Calculated properties

Within rev-vdW-DF2, fluorine-assisted abstraction Si2H6* + F* → SiH3SiH2* + HF* on Mo(110) precovered with 10.7 F per nm² (1.12 nm² cell) (remark: the layer has a lower arrangement that the search missed; the layer rearranges into a higher form than its reference, and a lower one may exist) is found to have a Si-H bond length in the transition state (breaking bond) of 2.02 Å, a H-F separation at the saddle point for the nascent bond of 1.16 Å, a magnitude of the imaginary vibrational wavenumber at the saddle point, slab kept rigid of 792 cm^-1, a net Bader charge of the adsorbate at the transition state of -0.39 e and a ZPE difference between transition state and initial state of -0.08 eV.